When hexagonal MoSeTe (P6̄m2, no. 187) is calculated with DFT-LDA, the theoretical band-gap energy is 0.6 eV.
When tetragonal RbBiZr₂O₆ (P4/mmm, no. 123) is calculated with HSE06@PBE, the theoretical band-gap energy is 3.4 eV.
When tetragonal LaCeNiO₄ (I4mm, no. 107) (+1.5% biaxial strain in the (001) plane) is calculated with DFT (PBE) (remark: doubtful), the theoretical band-gap energy is 0.0 eV.
When tetragonal BaCaZr₂O₆ (P4/mmm, no. 123) is calculated with HSE06@PBE, the theoretical band-gap energy is 5.1 eV.
When Ge3Si3N8 (P-6) (+2% uniaxial strain along [0001]) is calculated with HSE06@PBE, the theoretical band-gap energy is 4.2 eV.
When rhombohedral InAl₃O₆ (R3, no. 146) (+2.4% biaxial strain in the (0001) plane) is calculated with r2SCAN meta-GGA, the theoretical band-gap energy is 4.1 eV.
As measured, GaN (hexagonal) has a band gap of 3.51 eV (direct, extrapolated to 0 K). We ran HSE06@PBE on hexagonal GaN (gallium nitride) (P6₃/mmc, no. 194) and found that its theoretical band-gap energy is 2.5 eV.
When PdNi2 (Immm) (spins ferromagnetic) is calculated with r2SCAN meta-GGA, the theoretical band-gap energy is 0.0 eV.